wurtzite zinc oxide (P63mc, #186), V(Zn)–Mg(Zn) center, charge 0, spin 1, about C1 symmetry, nucleus: Mg with 4 O at 1.89 to 1.98 Å, part of the defect, 3.33 Å from the atom with the most spin | HSE06 hybrid DFT | ²⁵Mg NQCC: -6.30 MHz | asymmetry parameter of the electric-field-gradient (EFG) tensor: 0.18 | local spin population from Voronoi analysis: -0.001 electrons
reaction Ta(NH3)Cp(CO)2* → Ta(NH3)Cp(CO)* + CO* on N-terminated ε-TaN(10-11) | r²SCAN+rVV10//rev-vdW-DF2 (remark: the same calculation in rev-vdW-DF2 missed its lab check; a bond is so stretched that an adsorbate may be little more than its pieces; a pose with a barely broken bond is lower; the barrier may be far too high, as the path may not begin at the reactant's lowest pose; an earlier saddle may be higher) | ETS − EIS, with the adsorbed reactant as initial state: 0.40 eV
m-phase ZrO2(010) film between TiN(001) contacts with 5.5 added oxygen atoms per square nanometer, model's 36 Ti atoms bonded to six N in the electrode in a stack | PBEsol on r²SCAN geometries (remark: atoms' shifts narrowly missed their lab check; one small model of the interface) | average initial-state Ti 2p core-electron binding energy shift (ΔCEBE) from the mean line in the electrode interior: 0.10 eV | min. initial-state Ti 2p BE shift vs. the mean BE inside the electrode: -0.05 eV | maximum initial-state ΔEB(Ti 2p) relative to the mean EB inside the electrode: 0.24 eV
Ba3Ga2Al3 (P63/mmc, #194), r2SCAN-optimized geometry | PBEsol + Boltzmann transport with a constant mean free path (remark: the same calculation in r2SCAN missed its lab check) | 1/(e·abs(mean RH)) at 295 K: 0.694 ×10²² cm⁻³ | Hall mobility per nanometre of carrier mean free path (T = 295 K): 3.07 cm2/V·s
low-density a-InGaZnO4 model with ρ = 4.75 g·cm⁻³, O atom (bonded to 2 In and 1 Ga; 3.63 Å from the defect) at an O vacancy (charge +2; the missing O was bonded to 3 In; nearest metals In at 2.4 Å, In at 2.6 Å, In at 2.9 Å, Zn at 3.1 Å and In at 4.0 Å) | HSE06 on r²SCAN geometries (remark: such values missed their lab check; a learned potential made the glass; the sign means little, as η is near 1) | ¹⁷O QCC (C_Q): 4.36 MHz
gaseous GaH3(CO), name: carbonyltrihydridogallium | r²SCAN-D4//ωB97X-D3(BJ) (remark: not checked against measurements) | vertical ionization energy: 10.55 eV | adiabatic ionisation energy: 9.64 eV | EA (adiabatic): 0.81 eV | vertical electron detachment energy of the anion: 1.63 eV
gas-phase dissociative electron attachment e⁻ + IrCp(CO)(py) → Ir(CO)(py) + Cp⁻, py: pyridine | PBE0-D3(BJ)//ωB97X-D3(BJ) (remark: not checked against measurements) | thermochemical threshold at 0 K: 1.38 eV
gaseous HfF2(OH), name: difluoro(hydroxo)hafnium | ωB97X-D3(BJ) | Hirshfeld charge on Hf: 0.78 e | per-atom F Hirshfeld charge: -0.29 e | charge on the hydroxy group from Hirshfeld population analysis: -0.20 e | net Hirshfeld spin population at the Hf site: 0.96 | spin population (Hirshfeld) of each fluorine atom: 0.01 | Hirshfeld spin population of the OH ligand: 0.01